crystal & symmetry & case & method & ΔE$_{sub}$ [eV] \\
\hline
orthorhombic CaYAuSeTe$_{2}$ & Cmcm & Mg replacing Au (Mg$_\text{Au}$), sublattice concentration 1/6 & PET-OMat-S (machine-learned potential) & -1.01 \\
tetragonal Mg$_{2}$CdZn$_{2}$O$_{5}$ & I$\bar{4}$m2 & Au replacing Mg (Au$_\text{Mg}$), sublattice concentration 1/10 & DFT-PBEsol & 6.65 \\